DFT results

DFT-r2SCAN predicts that hafnium vanadium silicide (Hf2VSi2) [P4/mbm, tetragonal] has an a of 6.592 Å, a unit-cell parameter c of 3.760 Å, a volumetric mass density of 9.432 g/cm^3 and an average nearest-neighbor distance ⟨dNN⟩ of 2.525 Å.
DFT-PBEsol predicts that intermetallic Mn8Co10NiPd [I4/mmm, tetragonal] (+1.2% isotropic strain within the (001) plane) has an a of 4.000 Å, a unit-cell parameter c of 28.16 Å, a volumetric mass density of 8.801 g/cm^3, an average nearest-neighbor distance ⟨dNN⟩ of 2.423 Å, a d_min(Ni–first shell) of 2.536 Å and a distance from Ni to its farthest first-shell neighbor of 2.850 Å.